First-principles data

compound & space group & case & theory & heat of solution of Lu on Hf's site [eV] & heat of solution of Lu on Hf's site at saturation [eV] & change of volume by one atom of Lu on Hf's site [Å³] \\
\hline
Hf5N2 & C2/c, monoclinic & lutetium dissolved at low concentration & DFT (r2SCAN) & 0.32 & 0.68 & 3.4 \\